DFT results

r²SCAN predicts that WZn2Ag (P4/mmm) has a density of states within about 0.2 eV of the Fermi level of 0.292 states/eV per atom, a Drude plasma energy (mean over directions) of 5.878 eV, a Drude plasma energy (in the basal plane) of 6.175 eV, a Drude plasma energy (along c) of 5.235 eV, a resistivity times mean free path, ρλ (mean over directions) of 12.42 10⁻¹⁶ Ω m² and a resistivity times mean free path, ρλ (in the basal plane) of 11.62 10⁻¹⁶ Ω m².
SCAN+rVV10 predicts that Au$_2$ZnCl$_4$ (I-42m) has a formation energy of -0.5 eV per atom.
GW (G0W0@r²SCAN) predicts that YScAl$_2$N$_4$ (P2/m) (+1.2% biaxial strain in the (001) plane) has a calculated smallest direct gap of 1.718 eV.
r²SCAN predicts that Ga$_4$AlAs$_3$N$_2$ (C2) (remark: doubtful) has a mean electronic relative permittivity of 9.766 and a long-wavelength refractive index (mean over directions) of 3.125.
AM05 predicts that BaMnGa$_2$Ge (P4/mmm) (+1.2% biaxial strain in the (100) plane) has a volume of 21 Å³ per atom.
HSE03 predicts that SrMgAgSn$_2$ (I-4m2) (+1.5% uniaxial strain along [001]) has a lowest optical phonon at the zone centre (negative if imaginary) of 44.92 cm⁻¹.
GGA-PBEsol predicts that Hf$_2$TiSi$_6$ (C222) has a formation energy of -0.6 eV per atom.
DSH predicts that LuRhF6 (R-3) has a calculated band gap of 8.4 eV.
MS2 gives BaAgSi$_2$P$_3$ (P2$_1$/m) (remark: doubtful: it includes the strain energy of another functional's geometry) a formation energy of -0.5 eV per atom.
DFT-LDA predicts that Ta3NbCr2 (P4/mmm) has a volume of 15 Å³ per atom.
GGA-PBEsol predicts that Sc$_2$Cd$_2$C (R-3m) has a bulk modulus of 74 GPa.
r²SCAN gives Ba$_3$LaY$_3$O$_9$ (R3) a highest zone-centre vibration of the computed cell of 643.6 cm⁻¹.
r²SCANh gives ordered Mg$_{0.5}$Hg$_{0.5}$Se$_{0.75}$Te$_{0.25}$ (R3m) (+2% biaxial strain in the (11-20) plane, other dimensions held) a calculated smallest direct gap of 0.758 eV, an energy relative to the unstrained cell of 7.559 meV/atom and a mean in-plane stress, positive in tension of 1.984 GPa.
r²SCAN predicts that Ta$_2$V$_3$Mn (R-3m) has a lattice constant a of 5.017 Å, a lattice constant c of 11.90 Å, a density of 10.94 g/cm³ and a mean distance to the nearest neighbour of 2.594 Å.
r²SCAN gives TiRh3 (Pm-3m) (-1.5% uniaxial strain along [111]) a lowest optical phonon at the zone centre (negative if imaginary) of 167.8 cm⁻¹.
r²SCAN predicts that ordered Sn$_{0.25}$Si$_{0.75}$ (Pmn2$_1$) has a calculated smallest direct gap of 0.454 eV.
HSE predicts that Mg4InGaP2N8 (Pm) has a calculated smallest direct gap of 3.639 eV.
HSE gives Zr2GaC (P63/mmc) (remark: without LO-TO splitting) a highest zone-center phonon of 587 cm⁻¹.
LAK gives ordered SnTe$_{0.75}$Se$_{0.25}$ (C2) (remark: doubtful: it includes the strain energy of another functional's geometry) a formation energy of 0.0 eV per atom.
r²SCAN+D3(BJ) gives KLaSn$_2$O$_6$ (Imm2) (remark: without LO-TO splitting) a highest zone-center phonon of 769 cm⁻¹.
DFT-LDA gives YAgSe$_2$ (P2/m) a volume of 24 Å³ per atom.
GGA-PBEsol predicts that Ca$_3$Mg$_4$Ag$_2$La$_3$ (Imm2) has a density of 4.171 g/cm³, a mean distance to the nearest neighbour of 3.276 Å, a lattice constant a of 5.426 Å, a lattice constant b of 16.26 Å, a lattice constant c of 7.669 Å and a mean distance from Mg to its 8 nearest neighbours of 3.342 Å.
PBEsol+D3(BJ) gives Cu$_2$GaBTe$_2$Se$_2$ (C2) a hole mass (harmonic mean over directions) of 0.197 m_e and an energy of mixing from Cu2GaBSe4 and Cu2GaBTe4 in the I-4 structure of 22.75 meV/atom.
DFT-LDA gives Hf$_2$CN$_4$ (P-3m1) (-2% uniaxial strain along [0001]) a volume of 12 Å³ per atom.
GGA-PBEsol gives ordered Zr$_{0.75}$Ti$_{0.25}$AuAl (C2/m) (remark: doubtful: the cell and its end members may not have kept one structure) an energy of mixing from TiAuAl and ZrAuAl in the P63/mmc structure of 6.162 meV/atom.
GGA-PBEsol predicts that OsGa (Pm-3m) has a density of states within about 0.2 eV of the Fermi level of 0.723 states/eV per atom and a mean Fermi velocity of 6.324 10⁵ m/s.
HSE gives SrCu2 (Fd-3m) a calculated band gap of 0.0 eV.
r²SCAN gives NbMoRhAl5 (Pmm2) an electron-phonon coupling constant λ of 0.862 and an electrons' mean free path at 300 K of 2.426 nm.
SevenNet-0 (machine-learned potential) gives TaNb$_6$In (Pm-3) a bulk modulus of 159 GPa.
GGA-PBEsol gives Ga4AlNAs4 (R3m) a formation energy of -0.2 eV per atom.
HSE gives Sr6SnGeNF (F-43m) (on the lattice of Sr6SnPbNF) a lowest optical phonon at the zone centre (negative if imaginary) of -36.94 cm⁻¹.
HSE predicts that ordered Mg$_{0.25}$Cd$_{0.5}$Hg$_{0.25}$S (I-42m) (+1% biaxial strain in the (001) plane) has a calculated smallest direct gap of 2.118 eV.